We ran r²SCAN on the boron-aluminum pair (B_C–Al_Si) in 4H-SiC (4H polytype, charge 0, on the C site with 4 Si at 1.89 Å and the Si site with 4 C at 1.89 to 1.90 Å) (remark: such values missed their lab check) and found that its mean C 1s BE shift vs. defect-free bulk in the initial-state approximation (2 atoms 2.5 Å from the defect centre, lower-valued of 2 groups at this distance) is -0.34 eV, its initial-state C 1s core-level shift (CLS, binding-energy scale) from pristine bulk for one atom in the shell 2.5 Å from the defect center, higher in value of the shell's 2 site classes is -0.24 eV, its C 1s binding energy shift from the defect-free crystal in the initial-state approximation, for one atom 3.8 Å from the defect centre (lower value of 2 site types at this distance) is 0.24 eV, its initial-state C 1s core-level shift (CLS, binding-energy scale) from pristine bulk for one atom in the shell 3.8 Å from the defect center, higher in value of the shell's 2 site classes is 0.36 eV and its C 1s initial-state CLS (binding-energy scale, perfect-crystal reference) of one atom at a distance of 3.9 Å from the defect centre is 0.20 eV.